Computed values

## CuZr (Pm-3m, #221), +0.75% biaxial strain in the (001) plane
GGA-PBE results
density of states within about 0.2 eV of the Fermi level: 1.414 states/eV per atom
mean Fermi velocity: 2.897 10⁵ m/s
energy relative to the unstrained cell: 0.022 meV/atom

## monoclinic BiBaO3 (C2/m, #12), +4.5% shear strain between [010] and [001]
GGA-PBEsol results
remark: doubtful
density of states within about 0.2 eV of the Fermi level: 0.040 states/eV per atom

## Zn2HfSr (P4/mmm, #123), +2% uniaxial strain along [001]
GGA-PBEsol results
density of states within about 0.2 eV of the Fermi level: 0.586 states/eV per atom
energy relative to the unstrained cell: 0.825 meV/atom
uniaxial stress, positive in tension: 1.150 GPa

## MoTiN (I-4m2, #119)
GGA-PBEsol results
density of states within about 0.2 eV of the Fermi level: 0.546 states/eV per atom

## InTlNb6 (Pm-3, #200)
GGA-PBE results
density of states within about 0.2 eV of the Fermi level: 1.491 states/eV per atom

## NbWSe4 (P-6m2)
rVV10 results
density of states within about 0.2 eV of the Fermi level: 0.488 states/eV per atom

## SnCdSc4C2 (P-6m2, #187)
LDA results
density of states within about 0.2 eV of the Fermi level: 0.697 states/eV per atom

## rocksalt VC
PBE+SOC results
density of states within about 0.2 eV of the Fermi level: 0.571 states/eV per atom
mean Fermi velocity: 4.642 10⁵ m/s

## ZrSi4C3Ge2 (R3m, #160)
r²SCAN results
density of states within about 0.2 eV of the Fermi level: 0.243 states/eV per atom

## NaSn3 (Pm-3m), +2.4% uniaxial strain along [001]
GGA-PBEsol results
density of states within about 0.2 eV of the Fermi level: 0.434 states/eV per atom
uniaxial stress, positive in tension: 0.535 GPa

## Ti2BiLaO6 (P4/mmm, #123), at 12 GPa
PW91 results
density of states within about 0.2 eV of the Fermi level: 0.555 states/eV per atom

## NbWS2Se2, sheet, -1.6% biaxial strain in its plane
revPBE results
density of states within about 0.2 eV of the Fermi level: 0.546 states/eV per atom